DFT results

Calculations on a surface Ta atom (bonded to H and 10 Ta, and to C and N of the adsorbate; 0.1 Å above the adsorbate-free surface's top heavy atom) beside reacted SiMe2(NMe2)2 (split into C4H12NSi (on Ta), C2H5N (on Ta) and H (on Ta)) on pristine tantalum (110) substrate (coverage 0.81 per nm²) with RPBE ΔSCF on r2SCAN+rVV10 geometries (remark: its lab check passed, but had no case like this; other products may be lower) yield a core-level Ta 4f7/2 binding energy (from the Fermi level, calibrated to one measured line) of 22.15 eV and a core-level Ta 4f7/2 binding-energy shift (relative to the substrate's own line) of 0.59 eV.
Calculations on a Ta atom (in a molecule with no bond to the surface; bonded to 4 N) of intact adsorbed Ta(NtBu)(NEt2)3 on Si3N4(0001) (β phase, NH2: 6.0 nm⁻², NH: 6.0 nm⁻²) (coverage 0.67 per nm²) with HSE06 ΔSCF on r2SCAN+rVV10 geometries (remark: its lab check passed, but had no case like this; its calibration, in a metal, may not carry over; less sure for a transition metal in a compound) yield a core-level Ta 4f7/2 binding energy (from the vacuum level of the adsorbate-free surface, calibrated to one measured line) of 28.15 eV.